DFT-HSE06 gives MnIr2Ga [P4/mmm] a N(E) within ~0.2 eV of EF of 0.387 states/eV per atom, a spin polarization P close to the Fermi level of 54.96 % and a maximum site-projected spin moment of 4.163 μB. DFT-PBEsol predicts that InGeTe2 [R-3m] has a frequency of the lowest Γ-point optical mode (negative values denote imaginary frequencies) of 69.13 cm⁻¹, an ab-plane electron-phonon resistivity at 300 K of 40.08 μΩ-cm, a phonon-limited electrical resistivity ρc at 300 K of 36.78 μΩ-cm, an electron-phonon coupling constant λ of 0.870 and an electronic MFP λe (T = 300 K) of 4.217 nm. WC predicts that HfAuCu4 [F-43m] (at 8 GPa) has a mean atomic volume of 13 Å3/atom. WC predicts that Sn2GeSi7 [R3m] (remark: doubtful: the gap is so narrow that the bands may be crossed or inverted) has a calculated smallest direct gap of 0.194 eV.